Calculated properties

the dissociation of adsorbed Si₂H₆ into adsorbed SiH₃SiH₂ and H on Si-precovered Ru(101̄5) (5.9 Si atoms per nm²) (supercell area of 1.35 nm²) was studied in optB88-vdW//rev-vdW-DF2 (remark: the same calculation in rev-vdW-DF2 missed its lab check on clean surfaces' barriers; an adsorbate has partly split), where its ETS − E(separately adsorbed products) equals 0.97 eV.

Within r2SCAN on r2SCAN+rVV10 geometries, an O atom (in H2O, which has no bond to the surface; bonded to 2 H) of reacted H2O2 (split into H2O (with no bond to the surface) and O (on Si)) on Si(111), with one Cl on each top Si atom (coverage 0.87 per nm²) (remark: other products may be lower) is found to have a ground-state Bader charge of O of -1.22 e, a Bader charge on core-ionised O, counting the hole's positive charge of -0.73 e and a Bader electron gain ΔN of the adsorbate in response to core ionization (overestimates the transferred charge) of 0.07.

Within r2SCAN+rVV10, a Si atom (in Cl2Si; bonded to 2 Cl, and to C and Si of the surface) of reacted SiCl2 (turned into CH3Cl2Si (with CH3 from the slab, on Si)) on α-cristobalite SiO2(101) with 2.4 OSiMe3 and 2.4 OH per nm² (coverage 0.61 per nm²) (remark: one of several forms of this termination; other products may be lower) is found to have a shortest Si-Cl bond distance of 2.07 Å, a longest Si-Cl bond distance of 2.08 Å, an adsorbate–substrate bond distance d(Si–C) of 1.86 Å, a bond distance r(Si–Si) to the surface of 2.37 Å and a height above the topmost non-hydrogen atom of the adsorbate-free surface of -0.9 Å.

A Pb-for-Sb substitution in stibnite antimony sulfide (space group Pnma, #62) (4c Wyckoff site, 6 S neighbors at an average of 2.84 Å, chemical potentials referenced to the elemental phases (Δμi = 0)) was studied in HSE06 (remark: not checked against measurements), where its defect formation energy at mid-gap equals -0.51 eV, its most stable charge state with the Fermi level at midgap equals -1 e, its formation energy (charge +1, Fermi level at VBM) equals -0.47 eV and its formation energy (charge -1, Fermi level at VBM) equals 0.41 eV.

Within RPBE//rev-vdW-DF2, the reaction Rh(C2H4)2(acac)* → Rh(C2H4)2* + acac* on Rh(211) precovered with 4.5 Si per nm² (1.78 nm² cell, acac: acetylacetonate) is found to have a forward barrier Ea,fwd, referenced to the adsorbed reactant of 0.16 eV and a saddle-point energy with respect to the gaseous reactant of 0.25 eV.

Within LAK on r2SCAN geometries, a Zn atom (bonded to 4 O; 3.93 Å from the defect) at interstitial H (charge +1; as a hydroxyl; nearest metals In at 2.4 Å, In at 2.4 Å, Ga at 2.4 Å, Zn at 2.6 Å and Zn at 3.2 Å) in amorphous oxide with a metal composition of In:Ga:Zn = 3:1:2 (remark: such values missed their lab check; a learned potential made the glass) is found to have a ⁶⁷Zn quadrupole coupling constant (C_Q) of -16.4 MHz.

Na migration by the interstitial mechanism in WN (space group Pm-3m) was studied in PBEsol on r2SCAN geometries (remark: not checked against measurements), where its Em (3D) equals 6.94 eV and its solution energy at the highest saddle point, relative to bulk Na equals 7.67 eV.

Within HSE06, a C vacancy near the interface of Al2O3 on 4H-SiC(0001) (1.4 Å into the 4H-SiC from interface 1, the Si face, (0001), of 4H-SiC against Al2O3, at a site bonded to 4 Si) (remark: one site in one model) is found to have a net magnetic moment (spin only) in charge state 0 of 0.00 Bohr magnetons and a closest Si–Si distance across the vacancy at charge 0 of 2.62 Å.

Within r2SCAN on HSE06 geometries, a Lu-for-Hf substitution adjacent to a Sc-for-Hf substitution in monoclinic hafnia (space group P2₁/c, #14) (charge -1, spin 1/2, about C1 symmetry, nucleus: O with 3 Hf at 2.04 to 2.19 Å, 2.71 Å from the atom with the most spin) (remark: this charge is never the stable one; in a test radical the isotropic part was over 25% off the all-electron value) is found to have an isotropic part of the ¹⁷O hyperfine tensor of -13.5 MHz and an axial component of the ¹⁷O hyperfine tensor, (A∥ − A_iso)/2 of -11.0 MHz.

Within HSE06-D3(BJ)//r2SCAN+rVV10, the ligand transfer F* + In(CH3)3 → CH3* + InF(CH3)2, which hands CH3 to a top Zr atom (originally bonded to 6 F) on (100)-oriented β-ZrF₄ surface (1.54 nm² supercell) (remark: r2SCAN+rVV10 missed its lab check on barriers; a lower path may exist; a more strongly bound state lies off this path) is found to have an overall activation barrier including product desorption (maximum energy increase from any state to a subsequent one) of 2.13 eV.

Within r2SCAN+rVV10, a surface O atom (bonded to 2 H and Ga; donating 2 H bonds to O; level with the adsorbate-free surface's top heavy atom; one of 2 alike) beside reacted MoF6 (turned into F6MoO (with O from the slab, on Ga)) on GaN(0001) surface with 3/4 of the topmost Ga atoms terminated by OH and the remaining 1/4 by H₂O (adsorption density 0.95 nm⁻²) (remark: the slab has an unscreened polarization field; the surface is metastable, as it has a lower form; other products may be lower) is found to have a shortest O-H bond distance of 1.00 Å, a longest O-H bond distance of 1.02 Å, an interatomic distance between bonded O and Ga atoms of 1.92 Å and a minimum d(H···A) for hydrogen bonds donated to O of 1.55 Å.

SiH3(NMe2) adsorbed on hydroxylated monoclinic ZrO2(001), with 7.5 bridging OH per nm² (adsorbed as the whole molecule, 0.93 per square nanometre) was studied in r2SCAN+rVV10 (remark: not checked against measurements; at best metastable, as a reacted form is lower in r2SCAN+rVV10), where its electronic adsorption energy ΔE_ads, exothermic negative equals -0.91 eV.

MoHCl₄ + H₂ → MoH₂Cl₃ + HCl (gas-phase protonolysis) was studied in r2SCAN-D4//ωB97X-D3(BJ) (remark: the same calculation in ωB97M-V missed its lab check on transition metals' reaction enthalpies), where its reaction enthalpy ΔHr (298 K) equals 58.2 kJ mol⁻¹.

Within HSE06, a vacancy of Te in ZnTe (space group F-43m) (net spin 1 μB at charge +1 and 0 μB at charge 0) (remark: one charge is never the lowest (negative U); one vibration describes it poorly; such values missed their lab check) is found to have an effective harmonic phonon energy of the q = +1 potential energy curve in the +1/0 configuration coordinate diagram of 7 meV, a Huang–Rhys factor on the q = 0 potential energy surface, starting from the q = +1 structure of 70, an effective harmonic phonon energy of the q = 0 potential energy curve in the +1/0 configuration coordinate diagram of 19 meV and a full width at half maximum of the emission band at 0 K for electron capture at charge +1 of 0.13 eV.

A vacant Si site in tungsten disilicide (space group I4/mmm, #139) was studied in r²SCAN (remark: this method missed its lab check on diffusion in compounds; may not be converged with the cell's size), where its Q⊥c (formation plus migration), stoichiometric crystal at 300 °C equals 2.68 eV and its Q∥c (formation plus migration), stoichiometric crystal at 300 °C equals 3.30 eV.

Within r²SCAN, α-Ga₂O₃ (R-3c) with Zr at 3.12% of the Ga positions and a dopant density of 1.3 × 10²¹ /cm³ (periodically doped with neutral impurities, r2SCAN cell parameters from before doping, excluding SOC) (remark: not checked against measurements) is found to have a height of the Fermi level above the conduction band bottom in the undoped crystal with the same free-electron density and a uniform neutralising background of 1.284 eV.

Within HSE06, the Cl dopant at the O site of amorphous In-Zn-O with cation ratio In:Zn = 5:1 (site: O, original coordination: 3 In (2.10, 2.11, 2.15 Å), Fermi level: CBM, reference states: ½Cl₂ and ½O₂) (remark: a learned potential made the glass; not checked against measurements; one site in one model; may include the glass's own relaxation; includes a lasting rearrangement of the glass) is found to have an E_form, charge state +1 of 0.70 eV.

a regular As-As bond with added NH near the interface of Al2O3 on As-terminated GaAs(001) (1.0 Å into the GaAs from interface 1, the upper As-terminated (001) face of GaAs against Al2O3) was studied in r²SCAN (remark: one site in one model; a lower structure may be missing; the passivant doesn't stay bonded at the defect; the defect moves or rebonds away from this site; not checked against measurements), where its dissociation energy into the defect plus a free NH radical (positive if bound), charge 0 conserved equals 3.61 eV.

Within r2SCAN with a full core hole, an O atom (of a hydroxyl; neighbours Ga at 1.87 Å (which has 4 O), Zn at 2.08 Å (4 O), Zn at 2.20 Å (4 O); H at 0.974 Å; 0.97 Å from the defect) at interstitial H (charge +1; as a hydroxyl; nearest metals Zn at 2.5 Å, Ga at 2.5 Å, Zn at 2.6 Å, Zn at 2.9 Å and Zn at 3.1 Å) in amorphous GaZnO_x (Ga/Zn = 1/2) (spectral broadening 1 eV, measured ZnO peak used as the energy calibration standard) (remark: such values missed their lab check; a learned potential made the glass) is found to have an O K-edge absorption onset at a cross section of 0.25 Mb of 534.17 eV, an O K-edge XAS centroid (528–548 eV) of 539.39 eV, an oxygen K-edge absorption peak energy (1st of 2 peaks) of 536.8 eV and an energy position of oxygen K-edge XANES peak 2 of 2 of 539.3 eV.

Within G0W0@ωB97X-D3(BJ)//ωB97X-D3(BJ), gaseous MoH2Cl4 (name: tetrachlorodihydridomolybdenum) (remark: not checked against measurements) is found to have an electron binding energy of occupied level 7, numbered downward from the highest with degenerate levels taken together of 14.0 eV, an electron binding energy of occupied level 8, numbered downward from the highest with degenerate levels taken together of 14.0 eV, an electron binding energy of occupied level 9, numbered downward from the highest with degenerate levels taken together of 14.2 eV, an electron binding energy of occupied level 10, numbered downward from the highest with degenerate levels taken together of 14.9 eV, an electron binding energy of occupied level 11, numbered downward from the highest with degenerate levels taken together of 15.3 eV and an electron binding energy of occupied level 12, numbered downward from the highest with degenerate levels taken together of 25.0 eV.

A Si-for-P substitution in Ga₃AlP₄ (space group P4̄3m, #215) (alloy with an ordered atomic arrangement) was studied in r2SCAN with HSE06 band edges (remark: not converged with the cell's size; this method missed its lab check), where its (1−/0) defect level above the top of the valence band equals 0.32 eV and its (1−/0) defect level below the bottom of the conduction band equals 1.97 eV.

B on Al's site next to a vacancy of Al in wurtzite AlN (space group P63mc) (charge -1, spin 1, about C1 symmetry, nucleus: Al with 4 N at 1.88 to 1.94 Å, 1.94 Å from the atom with the most spin) was studied in HSE06, where its aluminum-27 nuclear quadrupole coupling eQV_zz/h equals 5.08 MHz, its quadrupolar asymmetry parameter ηQ equals 0.58, its integrated spin magnetization in the atom's Voronoi volume equals -0.001 electrons, its s-projected spin magnetization within the atom's PAW sphere equals -0.003 electrons, its spin-up minus spin-down p occupation in the atom's PAW sphere equals -0.005 electrons and its d-orbital spin population in the atom's PAW sphere equals 0.003 electrons.

AlH3(N(CH3)3) adsorbed on Al-terminated Al3Ti(110) precovered with 6.4 I per nm² (supercell area of 1.4 nm²) was studied in optB88-vdW//rev-vdW-DF2 (remark: the same calculation in rev-vdW-DF2 missed its lab check on clean surfaces; an adsorbed state may be short-lived; the layer has a lower arrangement that the search missed), where its adsorbate binding energy (negative = attractive) equals -1.21 eV.

Within harmonic transition-state theory on rev-vdW-DF2, the reaction SiH3CH3* → CH3* + SiH3* on Co/Si-terminated CoSi(100) precovered with 1.9 (EtCp) per nm² (supercell area of 1.56 nm²) (remark: this method missed its lab check on clean surfaces' barriers; it may split as it lands) is found to have a log10 of the forward rate coefficient in s⁻¹ at 200 °C of 2.2, a log10 of the forward rate coefficient in s⁻¹ at 300 °C of 3.9 and a log10 of the forward rate coefficient in s⁻¹ at 400 °C of 5.1.

Within HSE06+D3(BJ)//r2SCAN+rVV10, a 2-atom Mg cluster on monolayer 1T-PtSe2 (unreacted with the surface) (remark: the same calculation in r2SCAN+rVV10 missed its lab check) is found to have an energy of the heaped or upright form relative to the flat-lying form of 0.52 eV.

Within LC-ωPBE-D3(BJ)/SMD//B3LYP-D4 with no outer waters, the aqueous conversion of [Hf(C3H2O4)2(OH)(H2O)2]⁻ (pentagonal bipyramidal, singlet, ligand bound by 4 carboxyl O) to [Hf(C3H2O4)2(OH)(H2O)]⁻ (octahedral, singlet, ligand bound by 4 carboxyl O) (balanced by liquid water; ligand, in any protonation state: malonate) (remark: not checked against measurements) is found to have a standard Gibbs free energy change at 25 °C of -6.6 kJ mol⁻¹.

Within DD-PBE0 on HSE06 geometries, Si on Hf's site next to W on Hf's site in HfZrO4 (space group Pc) (polar orthorhombic phase, Hf and Zr in alternate (001) planes, charge -1, spin 3/2, about C1 symmetry, nucleus: O with 1 Zr at 2.09 Å, 1 W at 2.13 Å and 1 Hf at 2.14 Å, 2.13 Å from the atom with the most spin) is found to have an isotropic part of the ¹⁷O hyperfine tensor of 1.75 MHz, an axial component of the ¹⁷O hyperfine tensor, (A∥ − A_iso)/2 of 1.68 MHz and an integrated spin magnetization in the atom's Voronoi volume of 0.100 electrons.

a layer of atomic H on the Cu(100) surface (H coverage of 10.2 atoms/nm²) was studied in r2SCAN+rVV10 on rescaled rev-vdW-DF2 geometries (remark: the same calculation in rev-vdW-DF2 missed its lab check on pure metals; metastable, as a structure with another adatom moved lies lower), where its average H binding energy per atom relative to gas-phase ½ H₂, negative when exothermic equals -0.20 eV.

Within binary-encounter-Bethe (BEB) theory on G0W0 levels//ωB97X-D3(BJ), gaseous AlMeEt (name: ethyl(methyl)aluminium) (remark: not checked against measurements) is found to have a Maxwellian EII rate coefficient at kT_e = 2 eV of 8.2e-16 m³/s, a Maxwellian EII rate coefficient at kT_e = 3 eV of 4.7e-15 m³/s, a Maxwellian EII rate coefficient at kT_e = 5 eV of 2.4e-14 m³/s and a Maxwellian EII rate coefficient at kT_e = 10 eV of 1.1e-13 m³/s.

An N atom (bonded to 3 C; one of 2 alike) of intact adsorbed 1,3-dimethylimidazol-2-ylidene on bare Co(0001) surface (adsorption density 1.19 nm⁻²) was studied in r2SCAN+rVV10, where its shortest N-C bond distance equals 1.37 Å, its longest N-C bond distance equals 1.44 Å and its height above the topmost non-hydrogen atom of the adsorbate-free surface equals 3.2 Å.

the gas-phase electron-impact dissociative ionization MoCl₅(NiPr₂) + e⁻ → NiPr₂⁺ (rearranged) + MoCl₅ + 2e⁻ was studied in r2SCAN-D4//ωB97X-D3(BJ) (remark: not checked against measurements), where its thermodynamic threshold energy at 0 K equals 5.80 eV.

the reaction SiH3N(CH3)2* → SiH2N(CH3)2* + H* on Co/Si-terminated CoSi2(110) was studied in harmonic transition-state theory on optB88-vdW//rev-vdW-DF2 (remark: the same calculation in rev-vdW-DF2 missed its lab check on barriers; it probably has a faster way to split; DFT didn't follow the whole path), where its log10 kb (s⁻¹ per site, unit coverages) at 300 °C equals 6.1 and its log10 of the reactive sticking coefficient at 300 °C equals 0.0.